Formula  Space group  Functional  Remark  Magnetic moment [μB per atom]
hexagonal Al<sub>2</sub>Rh<sub>3</sub>La  #191  r2SCAN  -  0.00
antifluorite K<sub>2</sub>O  #225  HSE06  -  0.00
trigonal PtCd<sub>2</sub>Te<sub>2</sub>Br<sub>4</sub>  #164  vdW-DF3-opt2  -  0.00
tetragonal AlRbTe<sub>2</sub>  #140  r2SCAN+rVV10  -  0.00
cubic Ag<sub>3</sub>Pt  #221  r2SCAN  -  0.00
B2 RhMg  -  PBEsol  -  0.00
monoclinic CrVH<sub>2</sub>  #10  r2SCAN  -  0.00
rhombohedral Ni<sub>2</sub>Po<sub>2</sub>Cl  #166  r2SCAN  -  0.00
tetragonal TiSmNaO<sub>4</sub>  #129  r2SCAN  4f moments left out  0.00
monoclinic Zn<sub>6</sub>Ge<sub>3</sub>Se<sub>5</sub>S<sub>7</sub>  #8  r2SCAN  -  0.00
monoclinic Cu<sub>2</sub>SiSe<sub>3</sub>  #9  r2SCAN  -  0.00
tetragonal In<sub>2</sub>CdLu  #123  r2SCAN  -  0.00
hexagonal YTiB₄  P6/mmm  r2SCAN  -  0.00
tetragonal Ir<sub>2</sub>BaAs<sub>2</sub>  #139  r2SCAN  -  0.00
tetragonal WLa<sub>2</sub>O<sub>6</sub>  #121  r2SCAN  -  0.00
cubic InTlTe<sub>2</sub>  #227  r2SCAN  -  0.00